Computed values

Within GGA-PBEsol, BiCo2O6 (P-31m) is found to have a theoretical density of 7.29 g/cc, a formation energy ΔE_cp relative to the most competing phases of -8 meV per atom and a DOS(E_F) of 0.58 per eV per atom. rhombohedral W₃Ta₄Ti (R3m) was studied in r²SCAN, where its theoretical density equals 16.25 g/cc, its formation energy ΔE_cp relative to the most competing phases equals 54 meV per atom, its E_coh equals 7.58 eV/atom and its DOS(E_F) equals 0.99 per eV per atom. orthorhombic FeCrP (Pnma) was studied in r²SCAN, where its theoretical density equals 6.71 g/cc, its formation energy ΔE_cp relative to the most competing phases equals -129 meV per atom and its E_coh equals 4.35 eV/atom. orthorhombic GaSc (Cmcm) was studied in r²SCAN+rVV10, where its theoretical density equals 4.83 g/cc, its formation energy ΔE_cp relative to the most competing phases equals -31 meV per atom, its E_coh equals 4.32 eV/atom and its DOS(E_F) equals 0.65 per eV per atom. triclinic VSe₂Br₂ (P1̄) was studied in r²SCAN+rVV10, where its theoretical density equals 4.87 g/cc and its E_coh equals 3.39 eV/atom. rhombohedral PrRbO₂ (R3̄m) was studied in r²SCAN, where its theoretical density equals 5.55 g/cc and its formation energy ΔE_cp relative to the most competing phases equals -105 meV per atom. Within r²SCAN, monoclinic V₃MgO₆ (C2/m) is found to have a theoretical density of 4.52 g/cc, a formation energy ΔE_cp relative to the most competing phases of 133 meV per atom and an E_coh of 5.88 eV/atom. tetragonal Ru₂BaGe₂ (I4/mmm) was studied in r²SCAN, where its theoretical density equals 7.54 g/cc, its formation energy ΔE_cp relative to the most competing phases equals 25 meV per atom, its E_coh equals 4.98 eV/atom and its DOS(E_F) equals 0.36 per eV per atom. Within r²SCAN, LaNi4Si (Cmmm) is found to have a theoretical density of 7.87 g/cc, a formation energy ΔE_cp relative to the most competing phases of -15 meV per atom, an E_coh of 5.04 eV/atom and a DOS(E_F) of 0.64 per eV per atom. tetragonal InKTe₂ (I4/mcm) was studied in r²SCAN+rVV10, where its theoretical density equals 5.01 g/cc, its formation energy ΔE_cp relative to the most competing phases equals -93 meV per atom and its E_coh equals 3.03 eV/atom. Within r²SCAN+rVV10, orthorhombic Sn₂Sb₂Se₅ (Pnma) is found to have a theoretical density of 5.88 g/cc, a formation energy ΔE_cp relative to the most competing phases of 20 meV per atom and an E_coh of 3.25 eV/atom. In the lab, AsS (α, P21/c) shows a density of 3.5 g/cm³ (298 K). orthorhombic AsS (Pbcn) was studied in r²SCAN+D4, where its theoretical density equals 3.94 g/cc and its formation energy ΔE_cp relative to the most competing phases equals 28 meV per atom.